Computed values

Ga dangling bond with two As and one O back-bond near the Al2O3/cation-terminated In0.5Ga0.5As(001) interface, 0.5 Å into the In0.5Ga0.5As from interface 2, the lower cation-terminated (001) face of In0.5Ga0.5As against Al2O3, total charge 0, reaction: among the atoms of Ga-H + H′2, a step that breaks In-H and H-H and forms Ga-H, In-O and H-H by r2SCAN+rVV10 + transition-state theory with a kT/h prefactor (remark: one path at one site in one model; a more direct path may be much lower; the reactants have a lower arrangement; not checked against measurements) → order of magnitude, log10(k/s⁻¹), of the forward rate with zero-point vibrational energy correction at 125 °C 9.8, order of magnitude, log10(k/s⁻¹), of the forward rate with zero-point vibrational energy correction at 400 °C 11.3
a-InGaO (In:Ga = 1:2), O atom (bonded to 2 In and 1 Ga; 3.12 Å from the defect) at an O vacancy (charge +2; the missing O was bonded to 2 In and 1 Ga; nearest metals Ga at 2.1 Å, In at 2.2 Å, In at 2.4 Å, Ga at 2.9 Å and Ga at 3.4 Å) by r2SCAN (remark: not checked against measurements; a learned potential made the glass; without the cell's charged background, about 0.2 eV higher per unit of positive charge; with the core hole its sign may differ) → O 1s binding energy shift without final-state effects, relative to the O average in the defect-free film 0.02 eV, initial-state chemical shift of the O 1s XPS binding energy from the same atom's defect-free value -0.04 eV
hcp Ti (20-25)[1-210] symmetric tilt grain boundary by PBEsol (remark: the same calculation in r2SCAN missed its lab check; may depend on the cell's size) → grain boundary energy 0.618 J/m^2
amorphous Al2O3 with 7.2 OH per nm², band of the O-H stretch of hydrogen-bonded OH bonded to three Al (one mode per cell) at the reacting site before the step O-H* + HfCl4 → O-HfCl3* + HCl, 1.1 nm² cell by PBEsol (remark: not checked against measurements; one small patch, and a learned potential made the glass; other bonds also changed, which the equation doesn't show) → per-cell infrared absorption intensity for light polarized normal to the surface 3.2 km/mol
Si3N4 (P31c, #159), α-Si3N4-type structure, in tension along [2-1-10], other stresses relaxed by RPBE → Cauchy stress at 15% tensile strain 41.8 GPa, Cauchy stress at 17.5% tensile strain 45.0 GPa, Cauchy stress at 17.8% tensile strain 45.0 GPa, Cauchy stress at 18.1% tensile strain 45.0 GPa, Cauchy stress at 18.4% tensile strain 43.5 GPa, Cauchy stress at 20% tensile strain 23.8 GPa
hydroxylated anatase TiO2(001) slab with 4.7 terminally bound OH per nm² of surface, C atom (in CHO2; bonded to H and 2 O) of the adsorbed product of the step OH* + HCOOH → O2CH* + H2O, coverage 0.78 per nm² by r2SCAN ΔSCF on r2SCAN+rVV10 geometries (remark: the real surface's full reconstruction is left out; the product may have lower forms; less sure, as electrons probably drifted into a level that the hole pulls down) → C 1s core ionization energy (relative to the vacuum level of the surface with no adsorbate, calibrated using one experimental peak) 294.70 eV
non-crystalline In–Ga–Zn oxide with [In]:[Ga]:[Zn] = 1:4:1, Ga atom (bonded to 4 O; 3.36 Å from the defect) at interstitial H (charge -1; as H on metal; nearest metals Ga at 1.7 Å, Zn at 1.9 Å, Ga at 2.5 Å, Ga at 2.6 Å and Ga at 3.2 Å) by LAK on r2SCAN geometries (remark: such values missed their lab check; a learned potential made the glass; usually not the lowest form at this charge) → ⁷¹Ga NMR quadrupolar coupling parameter C_Q -17.8 MHz
Si-Ge bond breaking by HF2⁻(aq) in SiGe modeled as a SiH2(GeH3)-GeH3 cluster, 6 further explicit waters, etchant at 1 mol/L, associative path by r2SCAN-D4/SMD//B3LYP-D4 (remark: this method missed its lab check; the change with temperature is unreliable; rough, as its top isn't a saddle; ωB97M-V's barriers for Ge and SiGe are far above those from measured etch rates) → log₁₀(k_TST/s⁻¹) per bond (80 °C, [etchant] = 1 M) -1.7
ZrHfO4 (Pc, #7), C-Y pair (CO–YZr), polar orthorhombic phase, Hf and Zr in alternate (001) planes, charge 0, spin 1/2, on the O site with 2 Hf and 1 Zr at a mean 2.11 Å, about C1 symmetry, nucleus: Y with 7 O at 2.16 to 2.99 Å and 1 C at 2.52 Å, part of the defect, 2.52 Å from the atom with the most spin by PBEsol on HSE06 geometries (remark: this charge is never the stable one; the isotropic part lacks core polarization) → isotropic HFCC of ⁸⁹Y -35.6 MHz, anisotropic ⁸⁹Y hyperfine parameter b (A∥ = a + 2b) -4.28 MHz
Si2N2O (Cmc2_1, #36), P-P pair (PSi–PSi), charge -1, spin 1/2, about C1 symmetry, nucleus: P with 3 N at 1.53 to 1.69 Å and 1 O at 1.59 Å, part of the defect, 4.84 Å from the atom with the most spin by r2SCAN on HSE06 geometries (remark: this charge is never the stable one) → Voronoi atomic spin population ρ 0.000 electrons
MoSi2 (I4/mmm, #139), P trapped at a vacancy of Si, P next to 5 Mo and 9 Si by PBEsol on rescaled r2SCAN geometries (remark: not checked against measurements) → ZPE-uncorrected E_bind(P_i–vacancy) with attraction taken as positive 7.76 eV, zero-point-corrected vacancy binding energy E_bind of interstitial P (ZPE from r2SCAN, positive when binding is favorable) 7.78 eV
a Ga dangling bond (backed by three N) with added NH2 near the interface of HfO2 on GaN(0001), 0.7 Å into the GaN from interface 1, the Ga face, (0001), of GaN against HfO2 by HISS (remark: one site in one model; a metastable level in HSE06; a lower structure may be missing; the passivant also bonds to other atoms; its depth differs with its charge; the same calculation in HSE06 missed its lab check) → E_t − E_v (+2/+1), GaN 1.81 eV, E_t − E_v (+1/0), GaN 0.47 eV
polar orthorhombic (Pca21) HfO2 with La on 12.5% of the cation sites and compensating vacancies on 3.12% of the O sites, with the dopants filling adjacent cation planes in turn, normal to the polar phase's c axis, stress-free, Hf28La4O62 cell by r2SCAN+rVV10 (remark: the polar phase is strongly distorted) → V/N_cation 34.35 Å3, mean polar displacement of the anions from their fluorite sites 0.235 Å
trigonal Te, Cr at an interstitial site (Cr_i), with the pure elements as reservoirs by HSE06 (remark: an unsure finite-size correction; a lower state may be missing; a hybrid suits this metal reservoir poorly; not checked against measurements) → formation energy (E_F = E_g/2) 0.35 eV, defect formation energy at the valence band maximum (q = +2) -0.11 eV
non-crystalline In–Ga–Zn oxide with [In]:[Ga]:[Zn] = 2:1:3, In atom (with a share of the trapped electrons; neighbours O at 2.12, 2.28, 2.34, 2.38 and 2.43 Å; nearest metal Zn at 2.77 Å; 2.74 Å from the defect) at interstitial H (charge -1; as a hydroxyl; nearest metals Zn at 2.5 Å, In at 2.5 Å, Zn at 2.5 Å, Zn at 2.6 Å and In at 2.7 Å) by r2SCAN (remark: not checked against measurements; a learned potential made the glass; it may ionize in a larger cell; metals trap two of the electrons, and in HSE06 such forms are almost never as stable as charge +1; without the cell's charged background, about 0.2 eV higher per unit of positive charge; with the core hole its sign may differ) → In 1s binding energy shift without final-state effects, relative to the In average in the defect-free film 0.00 eV, initial-state chemical shift of the In 1s XPS binding energy from the same atom's defect-free value 0.18 eV
monoclinic HfO2 (P2_1/c, #14), C-Nb pair (CO–NbHf), charge +3, on the O site with 3 Hf at 2.04 to 2.14 Å, atom: C with 2 O at 1.50 Å, 1 Nb at 2.02 Å and 2 Hf at 2.38 to 2.79 Å, part of the defect by r2SCAN → ground-state q_Bader(C) 0.13 e
antiferrodistortive TiSrO3, substitutional Tc impurity at the Ti site (TcTi), net spin 0 μB at charge +3 and 1 μB at charge +2 by r2SCAN + one-dimensional multiphonon theory with HSE06 coupling (remark: depends on the cell's size; may include a distortion of the host itself; from an extrapolated curve; other routes probably dominate; such values missed their lab check badly, and real capture can be far faster) → electron capture cross section by direct multiphonon emission at room temperature for the defect in charge state +3 3.9e-17 cm²
splitting of Si(CH3)(NH2)2-NHSiH3 (model cluster for SiCN) at its Si–N bond by the HF2⁻ anion together with the NH4⁺ cation in aqueous medium, 3 further explicit waters, etchant at 1 mol/L, its parts already together, associative path by PBE0-D3(BJ)/SMD//B3LYP-D4 (remark: this method missed its lab check; the change with temperature is unreliable; probably overstates the barrier, as another protonated group would leave first; another path, with a much lower barrier, may be taken instead; ωB97M-V's Si-N barriers are far below those from measured etch rates) → lg(k/s⁻¹) per bond from Eyring theory at 80 °C and c(preassociated etchant) = 1 mol/L 7.1
the gas-phase dissociation W(CO)4(NCMe) → W(CO)3(NCMe) + CO, NCMe: acetonitrile by B2GP-PLYP-D3(BJ)//ωB97X-D3(BJ) (remark: not checked against measurements) → bond dissociation energy at 0 K 1.87 eV
gas-phase ion-pair formation e⁻ + BCpMe2 → BCpMe⁺ + CH3⁻ + e⁻ by ωB97M-V//ωB97X-D3(BJ) (remark: not checked against measurements) → 0 K thermochemical threshold energy 8.43 eV
GaP (F-43m, #216), recoiling P atom, bonded to 4 Ga, 144-atom cell at 0 K, kicked about 3° off [-1-1-1], 3° from pointing at a bonded neighbour, on a line that passes 0.1 Å from the Ga atom 2.4 Å ahead by r2SCAN molecular dynamics → maximum PKA displacement at a recoil energy of 6.91 eV 1.35 Å, maximum PKA displacement at a recoil energy of 8.29 eV 1.53 Å, maximum PKA displacement at a recoil energy of 9.95 eV 1.67 Å, maximum PKA displacement at a recoil energy of 11.9 eV 1.79 Å
interstitial nitrogen near the Si(001)/SiO2 interface (model 2), 1.3 Å into the Si from interface 1, bonded to 3 Si at charge +1, bonded to 3 Si at charge -1 by HSE06 (remark: one site in one model) → spin-only total magnetic moment of the supercell, charge state +1 0.00 μ_B, d(N–Si), shortest bond of the N atom, q = +1 1.703 Å, intrinsic atomic orbital (IAO) partial charge of N in charge state +1 -1.10 e
amorphous Ta2O5 with a surface OH concentration of 4.7 per nm², reaction O-H* + O-Ta(NMe2)4* → (O)2Ta(NMe2)3* + HNMe2 (later ligand exchange; following O-H* + Ta(NMe2)5 → O-Ta(NMe2)4* + HNMe2; the grafted Ta is bonded to one O and one OH of the surface), 1.27 nm² cell by ωB97M-V//r2SCAN+rVV10 (remark: not checked against measurements; one patch of a glass that a learned potential made) → E_rxn to fully separated products 0.21 eV, E_rxn to the isolated products, best site sampled -0.08 eV, reaction energy to the adsorbed products, before desorption -1.01 eV, energy of desorption of the gaseous product 1.22 eV
a-InGaO (In:Ga = 3:1), O atom (bonded to 3 In and 1 Ga at 2.02 to 2.36 Å), defect-free, quenched sample 8 by HSE06 on r2SCAN geometries (remark: such values missed their lab check; a learned potential made the glass) → nuclear quadrupole coupling constant C_Q of ¹⁷O 2.10 MHz
cubic GaAs, B-H pair (B_Ga–H_i), charge -1, C3v symmetry, local vibrational mode: the 3rd highest of 4, 2-fold degenerate by r2SCAN → harmonic wavenumber 536 cm-1, ω_harm (64-site cell, 1 k-point) 529 cm-1, harmonic vibrational frequency with the defect's ¹¹B replaced by ¹⁰B 560 cm-1
O adsorbed on clean Ir(100), coverage 27.2 nm⁻², removal of one surface atom as Ir(g), 1.18 nm² cell by r2SCAN+rVV10 (remark: not checked against measurements; a rebuilt layer, which a real surface needn't reach; an upper bound) → lowest-energy removal cost among the sites examined, any ligands taken off the surface 7.74 eV
amorphous InGaZnO4 surface with 6.9 OH groups per nm², band of the Si-H stretch of SiH2 bonded to N and O (the lower in wavenumber of 2 such; one mode per cell) at the reacting site before the step O-SiH2(NEt2)* + H2O → O-SiH2(OH)* + HNEt2 (earlier: SiH2(NEt2)2 binds at O-H and loses NEt2 as HNEt2), 1.2 nm² cell by r2SCAN+rVV10 (remark: one small patch, and a learned potential made the glass) → average interatomic distance in the bonds that stretch 1.497 Å, bond-projected interatomic force constant in Cartesian coordinates 14.5 eV/Å²
pristine (010) facet of Pnma NiSi (smallest lattice constant b), surface Si atom (bonded to 4 Ni, and to F of the adsorbate; 0.1 Å below the adsorbate-free surface's top heavy atom) beside intact adsorbed TaF5, coverage 0.89 per nm² by r2SCAN+rVV10 (remark: the thin slab distorts; the surface is metastable, as it has a lower form; partly dissociated, with a bond stretched by over 18%; at best metastable, as a reacted form is lower) → d_min(Si–Ni) 2.29 Å, length of the longest silicon–nickel bond 2.58 Å, substrate–adsorbate bond distance d(Si–F) 1.71 Å
Al2SbAs (P-4m2), H on As's site, an ordered alloy by HSE06 (remark: a lower state may be missing; a further charge may be stable) → maximum stable charge state 2 e
layered hexagonal (held flat) ZnO with Li on 16.7% of the cation sites and Al on 16.7% of the cation sites, stress-free, one quasi-random Zn32Li8Al8O48 cell by r2SCAN+rVV10 → Zn effective coordination number 4.4, average bond length of Zn 2.016 Å, Li effective coordination number 4.3, average bond length of Li 2.017 Å, Al effective coordination number 4.4, average bond length of Al 1.840 Å
ReAl6 (Cmcm, #63), 0.2 at.% excess Re by RPBE + transition-state theory with r2SCAN vibrations (remark: the same calculation in r2SCAN missed its lab check on diffusion in compounds; a lower path may exist) → E_a of the formula-unit net-transport diffusivity (not tracer) at 300 °C, ∥ c 2.82 eV, base-10 logarithm of the formula-unit diffusion coefficient for net, non-tracer transport parallel to c, in cm²/s, at 100 °C -38.9, base-10 logarithm of the formula-unit diffusion coefficient for net, non-tracer transport parallel to c, in cm²/s, at 300 °C -25.6, base-10 logarithm of the formula-unit diffusion coefficient for net, non-tracer transport parallel to c, in cm²/s, at 400 °C -21.9
a-GaZnO (Ga:Zn = 5:1), Zn atom (bonded to 5 O at 2.01 to 2.17 Å), defect-free, quenched sample 4 by r2SCAN (remark: such values missed their lab check; a learned potential made the glass) → ⁶⁷Zn quadrupole coupling C_Q (eQV_zz/h) 14.8 MHz, quadrupole asymmetry parameter η 0.73